crystal	system	theory	remark	result
freestanding ZrO2 membrane with (011) faces and 8 cation layers, derived from the monoclinic P21/c polymorph	38 Å² surface cell, each side modified by 1 × (−3 O, +2 N)	r2SCAN+rVV10	not checked against measurements	out-of-plane distance between metal-ion layers 1 and 2, numbered from each free surface and averaged over the two 1.369 angstrom; out-of-plane distance between metal-ion layers 2 and 3, numbered from each free surface and averaged over the two 2.183 angstrom; out-of-plane distance between metal-ion layers 3 and 4, numbered from each free surface and averaged over the two 1.551 angstrom; out-of-plane distance between metal-ion layers 4 and 5, numbered from each free surface and averaged over the two 2.155 angstrom
slab model of the orthorhombic Pbcn HfO2 (010) surface (free-standing, 4 cation layers)	indices based on a 4.9 × 5.7 × 5.2 Å unit cell, bare surfaces	r2SCAN+rVV10	not checked against measurements	out-of-plane distance between metal-ion layers 1 and 2, numbered from each free surface and averaged over the two 2.787 angstrom; out-of-plane distance between metal-ion layers 2 and 3, numbered from each free surface and averaged over the two 2.826 angstrom